1. GaAlSb2(110) surface in I-42d, #122, slab thickness = 17.4 Å: HSE06 electron affinity 3.9 eV
2. Cu2HgGeSSe3 in Cm, (010) surface, 8.0 Å film: HSE12s electron affinity 4.4 eV
3. CaTl2Br4(100) surface in C2/m, #12, slab thickness = 6.1 Å: HISS electron affinity 2.6 eV
4. K2SCl4Br2 in I4/m, (101) surface, 22.7 Å film: PBEsol+D3(BJ) electron affinity 4.2 eV
5. MgSbSe2I(100) surface in C2/m, #12, slab thickness = 13.2 Å: r2SCAN electron affinity 4.5 eV
6. LaRhGeO(100) surface in P4/nmm, #129, slab thickness = 4.1 Å: PBEsol (remark: doubtful: the k-points may have missed a band edge, or a crossing of bands) electron affinity 4.3 eV
7. CdTe (cadmium telluride) in Pbca, #61, (010)-oriented surface, slab thickness = 9.2 Å: r2SCAN+rVV10 electron affinity 3.5 eV; vs measured: CdTe (cubic, F-43m): electron affinity 4.28 eV
8. Ga8Te3Se5 in Cm, #8, two-dimensional structure, number of layers: 1: r2SCAN+rVV10 (remark: doubtful) electron affinity 3.9 eV
9. CdZn2O3(100) surface in I-4m2, #119, slab thickness = 8.3 Å: HSE06 electron affinity 4.3 eV
10. BaTeSe2(001) surface in C2/c, #15, slab thickness = 7.2 Å: HSE06 electron affinity 3.9 eV
11. NaMg2AlS4(100) surface in I-42m, #121, slab thickness = 15.0 Å: r2SCAN electron affinity 3.5 eV
12. CdSn3Se4(110) surface in P4/mmm, #123, slab thickness = 11.8 Å: BLYP electron affinity 3.7 eV
13. rutile-type silica(001) surface, slab thickness = 9.4 Å: HSEsol electron affinity 3.5 eV; vs measured: SiO2 (amorphous): electron affinity 0.9 eV (300 K, approximate)
14. HgTeCl in P-1, #2, two-dimensional structure, number of layers: 1: r2SCAN+D3(BJ)+SOC electron affinity 4.0 eV
15. YTiF6(001) surface in Fm-3m, #225, slab thickness = 12.4 Å: HSE06 (remark: doubtful) electron affinity 3.9 eV
16. InGeTe3, two-dimensional structure: PBEsol+D3(BJ) electron affinity 4.3 eV